According to r2SCAN, InNa₃Se₂ (indium sodium selenide) [Pmmm] (at 2 gigapascals) has a calculated band gap of 0.00 eV.

According to LDA, h-BN [P63/mmc] (+1.6% uniaxial strain along [1-100], other dimensions held) has a calculated band gap of 3.28 eV. Measurements on unstrained BN (hexagonal, P63/mmc) find a band gap of 6.4 eV (approximate).

According to rev-vdW-DF2, Lu4AlNbO10 [Cc] has a calculated band gap of 3.42 eV.

At the HSE06@PBE level, AlBr₃ (aluminum bromide) [C2/m] shows a calculated band gap of 4.75 eV.

According to PBEsol, CsKY₂Cd₂N₄ [I-42m] (+0.8% isotropic strain within the (001) plane) has a calculated band gap of 0.19 eV.

According to PBE, Hg₂WO₄ (mercury tungsten oxide) [I4/mmm] (using the Hg₂CrO₄ cell parameters) has a calculated band gap of 0.00 eV.

According to WC, vacancy-ordered double perovskite Cs₂SnCl₆ [Fm-3m] (at 1 gigapascals) has a calculated band gap of 2.54 eV. When Cs2SnCl6 (vacancy-ordered double perovskite, Fm-3m) at ambient pressure is measured, the band gap is 3.9 eV.

According to HSE06@PBE, orthorhombic tridymite (SiO2) [C2221] has a calculated band gap of 7.34 eV. As measured, SiO2 (hexagonal, P3121) has a band gap of 8.9 eV (direct).